Crystal & Case & Theory & Remark & Total-energy difference relative to the preferred form with 2 site symmetry [eV] & Mean nearest-neighbour distance of niobium [Å] & Displacement of the Nb atom from its ideal lattice site [Å] \\
\hline
Ia-3 phase of In2O3 with niobium incorporated at 1.56% of its indium sites (4.8×10²⁰ dopants per cm³) & periodic array of neutral dopants, site beside 6 O, at the undoped r2SCAN lattice, a competing form, moved to the site beside 6 O, site symmetry -3 & r²SCAN & not checked against measurements & 0.33 & 2.011 & 0.00 \\